Calculated properties

compound & case & theory & remark & result \\
\hline
MoO2Br2/Mo3Si(110) (Si-terminated) & - & rev-vdW-DF2 & - & shortest bond from adsorbate Mo to surface Si 2.38 Å; shortest bond from adsorbate Mo to surface Mo 2.69 Å; shortest bond from adsorbate Br to surface Mo 2.86 Å; shortest bond from adsorbate O to surface Si 1.70 Å; shortest bond from adsorbate O to surface Mo 2.20 Å; Mo-Br bond length within the adsorbate 2.69 Å \\
MoI adsorbed on Si-terminated hexagonal MoSi2(10-11) & - & rev-vdW-DF2 & - & shortest bond from adsorbate Mo to surface Si 2.32 Å; shortest bond from adsorbate Mo to surface Mo 2.65 Å; Mo-I bond length within the adsorbate 2.62 Å \\
Mo(CO)4/Mo5Si3(110) (Si-terminated) & - & rev-vdW-DF2 & - & shortest bond from adsorbate Mo to surface Si 2.54 Å; shortest bond from adsorbate Mo to surface Mo 3.08 Å; shortest bond from adsorbate C to surface Mo 2.08 Å; shortest bond from adsorbate O to surface Mo 2.20 Å; longest Mo-C bond length within the adsorbate 2.21 Å; longest C-O bond length within the adsorbate 1.25 Å \\
MoCl5 on an initially clean (010) face of NiSi, orthorhombic Pnma cell, shortest axis b & undissociated, 0.89 molecules/nm² & rev-vdW-DF2 & may include a relaxation of the slab itself; partly dissociated, with a bond stretched by over 18%; the thin slab distorts; the surface is metastable, as it has a lower form; at best metastable, as a reacted form is lower in r2SCAN+rVV10 & shortest bond from adsorbate Mo to surface Si 2.54 Å \\